crystal  symmetry  method  Reuss lower bound on the bulk modulus at T = 300 K from GGA-PBEsol [GPa]
Li$_3$BrCl$_2$  P$\bar{3}$m1, #164  PBEsol, Reuss's bound at 300 K  27
LuZn12  I4/mmm  PBEsol, Reuss's bound at 300 K  89.1
GaNbScC  P6$_3$mc, #186  PBEsol, Reuss's bound at 300 K  135
Dy2BiN  P4/nmm  PBEsol, Reuss's bound at 300 K  72.2